Calculated properties

As2S2Se (R-3m), -0.75% biaxial strain in the (0001) plane by HSE06+D3 => V/N 21.0 Å^3/atom
trigonal ordered Cd0.25Zn0.75S0.75Se0.25 (P3m1, no. 156) by PET-OMAD-S (machine-learned potential) => V/N 21.2 Å^3/atom
rhombohedral CrMoSi3C5 (R3m, no. 160) by SevenNet-l3i5 (machine-learned potential) => V/N 11.0 Å^3/atom
V6Cr2Mo3In (Immm), at 3 GPa by DFT (r2SCAN) => V/N 13.8 Å^3/atom
tetragonal Cr2Mn3Al (P4/mmm, no. 123) by PET-OMat-S (machine-learned potential) => V/N 11.5 Å^3/atom
triclinic C16H4F6P2O2 (P-1, no. 2) by r2SCAN+rVV10 => V/N 11.5 Å^3/atom
monoclinic W3Se4STe (Cm, no. 8), P = 2 GPa by rev-vdW-DF2 => V/N 20.2 Å^3/atom
tetragonal Rh3Ni3Ru2Al8 (P4/mmm, no. 123), -0.5% biaxial strain parallel to (001) by DFT (r2SCAN) => V/N 12.6 Å^3/atom